Calculated properties

[r2SCAN] Al₂In₂NSb₃ (P3m1, #156): D_calc = 5.078 g/cm3, mean NN distance = 2.487 angstrom, unit-cell parameter a = 4.222 angstrom, c lattice constant = 14.04 angstrom, mean distance d_avg of the 4 nearest atoms from the Sb site = 2.685 angstrom